[r2SCAN + SOC] PbBPO5 [P3121], electrons: thermopower S with 1e+18 carriers/cm³ at 300 K = -632 uV/K, thermopower S with 1e+19 carriers/cm³ at 300 K = -434 uV/K, thermopower S with 1e+20 carriers/cm³ at 300 K = -240 uV/K, thermopower S with 1e+21 carriers/cm³ at 300 K = -74 uV/K